Calculated properties

With GGA-PBEsol, we obtain for Mg2HgZnSeS3 in Cm a longitudinal sound velocity vl (polycrystalline) of 4.428 km/s, a transverse sound velocity vt of the polycrystalline aggregate of 2.111 km/s and a Debye temperature (elastic) of 248.2 K.

Calculations on Hf5ZrSi3 in Amm2 with GGA-PBEsol yield a longitudinal sound velocity vl (polycrystalline) of 4.963 km/s, a transverse sound velocity vt of the polycrystalline aggregate of 2.860 km/s and a Debye temperature (elastic) of 356.8 K.

With r²SCAN, we obtain for gadolinium nickel germanide (GdNi₄Ge) in Cmmm a longitudinal sound velocity vl (polycrystalline) of 5.209 km/s, a transverse sound velocity vt of the polycrystalline aggregate of 2.743 km/s and a Debye temperature (elastic) of 380.3 K.

Calculations on iron oxide (Fe₅O₈) in C2/m with GGA-PBEsol yield a longitudinal sound velocity vl (polycrystalline) of 7.131 km/s, a transverse sound velocity vt of the polycrystalline aggregate of 3.398 km/s and a Debye temperature (elastic) of 538.7 K.

With GGA-PBEsol, we obtain for NbV5Ni2 in P-4m2 a longitudinal sound velocity vl (polycrystalline) of 6.741 km/s, a transverse sound velocity vt of the polycrystalline aggregate of 3.588 km/s and a Debye temperature (elastic) of 509.1 K.

Calculations on ScInSi₂O₇ in C2 with GGA-PBEsol yield a longitudinal sound velocity vl (polycrystalline) of 7.766 km/s, a transverse sound velocity vt of the polycrystalline aggregate of 3.992 km/s and a Debye temperature (elastic) of 584.7 K.

Calculations on Fe₂Co₃Pt₂ intermetallic in C2/m with r²SCAN (remark: doubtful: it relaxed to a cell whose proportions differ from the given one's by over 8%) yield a longitudinal sound velocity vl (polycrystalline) of 4.776 km/s, a transverse sound velocity vt of the polycrystalline aggregate of 2.248 km/s and a Debye temperature (elastic) of 322.4 K.

Calculations on iron aluminum boride (Fe₃Al₂B₂) in Cmmm with GGA-PBEsol yield a longitudinal sound velocity vl (polycrystalline) of 7.900 km/s, a transverse sound velocity vt of the polycrystalline aggregate of 4.629 km/s and a Debye temperature (elastic) of 719.3 K.

With SevenNet-0 (machine-learned potential), we obtain for SnGe₂C₃Si₂ in P1 a longitudinal sound velocity vl (polycrystalline) of 6.495 km/s, a transverse sound velocity vt of the polycrystalline aggregate of 3.346 km/s and a Debye temperature (elastic) of 459.9 K.

With GGA-PBEsol, we obtain for Hf₂AgPdCu₂ intermetallic in I4/mmm a longitudinal sound velocity vl (polycrystalline) of 4.365 km/s, a transverse sound velocity vt of the polycrystalline aggregate of 2.134 km/s and a Debye temperature (elastic) of 283.5 K.

With GGA-PBEsol, we obtain for TiMo₂W₃PtAl in P1 a longitudinal sound velocity vl (polycrystalline) of 5.421 km/s, a transverse sound velocity vt of the polycrystalline aggregate of 2.842 km/s and a Debye temperature (elastic) of 381.6 K.

With GGA-PBEsol, we obtain for NbV₅IrAu intermetallic in Pmm2 a longitudinal sound velocity vl (polycrystalline) of 5.806 km/s, a transverse sound velocity vt of the polycrystalline aggregate of 3.064 km/s and a Debye temperature (elastic) of 421.5 K.